Calculated properties

At the SevenNet-0 (machine-learned potential) level, the (110) surface of MoB (I41/amd) (6.6 Å film) shows a γ_surf of 2.19 J/m^2.
At the LDA level, the trigonal Al3P2As(11-20) surface (No. 156) (slab thickness = 3.9 Å) (remark: doubtful: it includes the strain energy of another functional's geometry) shows a γ_surf of 0.83 J/m^2.
At the GGA-PBE level, the cubic TiCo2Be(110) surface (No. 225) (slab thickness = 3.9 Å) shows a γ_surf of 2.29 J/m^2.
At the LDA level, the orthorhombic VTaNbC3(010) surface (No. 44) (slab thickness = 6.6 Å) (remark: doubtful: it includes the strain energy of another functional's geometry) shows a γ_surf of 1.91 J/m^2.
At the r²SCAN level, the (100) surface of GaAl5 (C2/m) (12.1 Å film) (remark: doubtful: it includes the strain energy of another functional's geometry) shows a γ_surf of 1.03 J/m^2.
At the LDA level, the rhombohedral ordered In0.5Ga0.5Te(11-20) surface (No. 166) (slab thickness = 6.3 Å) shows a γ_surf of 0.49 J/m^2.
According to r²SCAN, the zinc blende GaSb(110) surface (No. 216) (slab thickness = 4.4 Å) has a γ_surf of 0.46 J/m^2.
At the GGA-PBEsol level, the tetragonal TaPO5(100) surface (No. 129) (slab thickness = 16.2 Å) shows a γ_surf of 1.35 J/m^2.
At the GGA-PBEsol level, the tetragonal HfZrNbN3(110) surface (No. 107) (slab thickness = 6.7 Å) shows a γ_surf of 1.65 J/m^2.
According to GGA-PBEsol, the (110) surface of HfTi2N3 (I4/mmm) (4.3 Å film) has a γ_surf of 1.61 J/m^2.
At the GGA-PBEsol level, the rhombohedral InGaNAs(11-20) surface (No. 160) (slab thickness = 7.2 Å) shows a γ_surf of 0.02 J/m^2.
According to GGA-PBE, the monoclinic ordered PbS0.5Te0.5(010) surface (No. 12) (slab thickness = 11.0 Å) (remark: doubtful: it includes the strain energy of another functional's geometry) has a γ_surf of 0.29 J/m^2.
According to r2SCAN+rVV10, the (100) surface of LaCuSb2 (P4/nmm) (8.7 Å film) (remark: doubtful: it includes the strain energy of another functional's geometry) has a γ_surf of 1.01 J/m^2.
According to WC, the beta-Si3N4(0001) surface (slab thickness = 7.3 Å) (remark: doubtful: it includes the strain energy of another functional's geometry) has a γ_surf of 2.86 J/m^2. When Si3N4 (phase not stated) is measured, the mean surface energy is 1.8 J/m² (powder, clean, not oxidised).
According to GGA-PBEsol, the hexagonal CaAgAs(11-20) surface (No. 194) (slab thickness = 8.8 Å) has a γ_surf of 0.94 J/m^2.
At the GGA-PBE level, the (001) surface of NaTl (Fd-3m) (3.7 Å film) (remark: doubtful: it includes the strain energy of another functional's geometry) shows a γ_surf of 0.33 J/m^2.